Computed values

Zn substituting for Al (next to 8 Al and 4 W) in W2RuAl5 (space group P4/mmm) (1 in 20) was studied in DFT-r2SCAN, where its lattice constant a equals 3.796 Å, its unit cell dimension c equals 8.190 Å, its doped-site bond distance d_avg, averaged over the 12 nearest neighbours equals 2.784 Å and its volumetric strain based on volume per atom equals -0.179 %.
O incorporated on the B sublattice (OB) in NiB (space group Cmcm) (1 in 12) was studied in r2SCAN+rVV10, where its mean density of states in a window of roughly ±0.4 eV centred on E_F equals 0.355 states/eV per atom.
Within DFT-HSE06, Pb incorporated on the Na sublattice (PbNa) in NaTl2MnCl6 (space group I4/m) (1 in 5) is found to have a calculated maximum gap around the Fermi energy of 2.147 eV, a calculated E_LUMO − E_HOMO of 0.000 eV, a total magnetic moment per cell of 21 μ_B and a largest single-site spin moment (m_max) of 4.090 μ_B.
Within DFT-r2SCAN, L21 ErAu2In is found to have a magnetic moment per atom of 0.74 Bohr magnetons per atom.
Within WC, the (0 0 1) surface plane of powellite (CaMoO4) (5.7 Å film) (remark: doubtful: it includes the strain energy of another functional's geometry) is found to have a surface energy per unit area of 0.42 J/m^2.
Sr incorporated on the Pr sublattice (SrPr) in PrNi2Ge2 (space group I4/mmm) (1 in 5) was studied in DFT-PBEsol, where its lattice constant a equals 4.104 Å, its unit cell dimension c equals 9.699 Å, its doped-site bond distance d_avg, averaged over the 18 nearest neighbours equals 3.233 Å and its volumetric strain based on volume per atom equals 1.122 %.
Within DFT-HSE06, the (10-10) surface of Mg3Ir2CuIn3 (space group P-62m) (13.2 Å film) (remark: doubtful: it includes the strain energy of another functional's geometry) is found to have a surface energy per unit area of 1.31 J/m^2.
an Au2Al(0 1 0) slab (space group Cmc21) (8.8 Å film) was studied in SevenNet-l3i5 (machine-learned potential), where its surface energy per unit area equals 0.81 J/m^2.
Ni3AuZn2 (space group P4/mmm) was studied in AM05, where its mean density of states in a window of roughly ±0.2 eV centred on E_F equals 0.446 states/eV per atom.
CoIn3 (space group P42/mnm) was studied in DFT-r2SCAN, where its calculated band gap E_g equals 0.00 eV.
A neutral Te-on-Sn antisite in a sheet of Sn2TeSe6 (27-atom cell) was studied in DFT-PBEsol, where its conduction band minimum below the vacuum level equals 4.98 eV.
Within rev-vdW-DF2, a neutral O interstitial defect (O_i) in LaGeI (space group P-3m1) (24-atom cell) is found to have a mean density of states in a window of roughly ±0.4 eV centred on E_F of 0.271 states/eV per atom.
Within DFT-r2SCAN, the neutral Pt vacancy (VPt) in Cs2PtSSe (space group Imm2) (35-atom cell) is found to have an average outward movement of the atoms coordinating the defect site of 0.326 Å and a largest displacement magnitude among host-lattice atoms of 0.436 Å.
a TiNiSi2(1 0 1) slab (space group P4/nmm) (9.8 Å film) was studied in r2SCAN+rVV10, where its surface energy per unit area equals 2.32 J/m^2.
SrCaMg4Ag8 (space group P4/mmm) was studied in DFT-PBEsol, where its mean density of states in a window of roughly ±0.4 eV centred on E_F equals 0.367 states/eV per atom and its ΔH_mix relative to CaMg2Ag4 (I4/mmm) and SrMg2Ag4 (I4/mmm) equals 1.537 meV/atom.
Within HLE16, the (110) surface of KIn2ClBr2 (space group I4/mmm) (12.9 Å film) is found to have a conduction band minimum below the vacuum level of 2.30 eV.